At the LDA level, Zr$_{6}$TiVN$_{2}$ [Cm, no. 8] (remark: doubtful: it includes the strain energy of another functional's geometry) shows a formation energy referenced to the C2/m phases of Zr$_{3}$TiN and Zr$_{3}$VN of 3.969 meV atom⁻¹.